Within transition-state theory on HSE06-D3(BJ)//r²SCAN+rVV10, hexafluoroacetylacetone (enol) adsorbed on amorphous Si3N4 film surface with NH2 and NH site densities of 4.3 and 4.3 nm⁻², respectively (1.16 nm² cell) (remark: not checked against measurements; one patch of a glass that a learned potential made; the slab has a lower form) is found to have an Arrhenius activation energy for molecular desorption (250 °C) of 0.65 eV, a log10 of the rate coefficient for molecular desorption in s⁻¹ at 150 °C of 10.4, a log10 of the rate coefficient for molecular desorption in s⁻¹ at 250 °C of 11.9 and a log10 of the rate coefficient for molecular desorption in s⁻¹ at 350 °C of 12.8.
Tricarbonyl(trimethylenemethane)ruthenium adsorbed on a full inhibitor layer of butyltrihydroxysilane (bound by Si(nBu)(OH)3 → SiC4H11O3* + H*; 2.8 per nm²), less one molecule per cell, on amorphous SiO2 with a methylated surface, used as a model of SiOCH, having 2.8 Si-CH3 and 1.4 OH per square nanometer (1.45 nm² cell) was studied in transition-state theory on ωB97M-V//r²SCAN+rVV10 (remark: not checked against measurements; one patch of a glass that a learned potential made; the slab may have a lower form; with estimated vibrations), where its Arrhenius activation energy for molecular desorption (250 °C) equals 0.74 eV, its log10 of the rate coefficient for molecular desorption in s⁻¹ at 150 °C equals 8.7, its log10 of the rate coefficient for molecular desorption in s⁻¹ at 250 °C equals 10.4 and its log10 of the rate coefficient for molecular desorption in s⁻¹ at 350 °C equals 11.5.
Within transition-state theory on rev-vdW-DF2//r²SCAN+rVV10, dichlorodimethylsilane adsorbed on bare tungsten(110) (1.13 nm² cell) (remark: this method missed its lab check on desorption) is found to have an Arrhenius activation energy for molecular desorption (250 °C) of 0.58 eV, a log10 of the rate coefficient for molecular desorption in s⁻¹ at 150 °C of 9.3, a log10 of the rate coefficient for molecular desorption in s⁻¹ at 250 °C of 10.7, a log10 of the rate coefficient for molecular desorption in s⁻¹ at 350 °C of 11.6 and a log10 of the rate coefficient for molecular desorption in s⁻¹ at 450 °C of 12.2.
Within transition-state theory on r²SCAN+rVV10, (1-ethyl-1,4-cyclohexadiene)(ethylbenzene)ruthenium adsorbed on a full inhibitor layer of aniline (bound by aniline → C6H6N* + ½ H2; 1.9 per nm²) on bare Ru(0001) (1.57 nm² cell) (remark: not checked against measurements; with estimated vibrations) is found to have an Arrhenius activation energy for molecular desorption (250 °C) of 1.04 eV, a log₁₀ of the Arrhenius prefactor for desorption of the intact molecule, in s⁻¹, at 250 °C of 19.1, a log10 of the rate coefficient for molecular desorption in s⁻¹ at 150 °C of 6.7, a log10 of the rate coefficient for molecular desorption in s⁻¹ at 250 °C of 9.1 and a log10 of the rate coefficient for molecular desorption in s⁻¹ at 350 °C of 10.7.
Bis(ethylcyclopentadienyl)ruthenium adsorbed on a full inhibitor layer of acetic acid (bound by AcOH + OH* → C2H3O2* + H2O; 5.4 per nm²) on amorphous Al2O3 with 7.2 OH per nm² (1.11 nm² cell) was studied in transition-state theory on r²SCAN+rVV10 (remark: not checked against measurements; crowded by its periodic images; one patch of a glass that a learned potential made; the reference layer relaxed to a lower form; the slab has a lower form; with estimated vibrations), where its Arrhenius activation energy for molecular desorption (250 °C) equals 0.71 eV, its log₁₀ of the Arrhenius prefactor for desorption of the intact molecule, in s⁻¹, at 250 °C equals 18.2, its log10 of the rate coefficient for molecular desorption in s⁻¹ at 150 °C equals 9.8, its log10 of the rate coefficient for molecular desorption in s⁻¹ at 250 °C equals 11.4 and its log10 of the rate coefficient for molecular desorption in s⁻¹ at 350 °C equals 12.5.